Calculated properties

Calculations on F3 N3 Y4 (C2) with r²SCAN yield a hole mass (harmonic mean over directions) of 2.315 m_e.
With GGA-PBE, we obtain for RhNiAl2 (P4/mmm) a lattice constant a of 2.961 Å, a lattice constant c of 5.866 Å, a density of 6.960 g/cm³, a mean distance to the nearest neighbour of 2.539 Å, a shortest distance from Ni to its first shell of neighbours of 2.521 Å and a longest distance from Ni to its first shell of neighbours of 2.521 Å.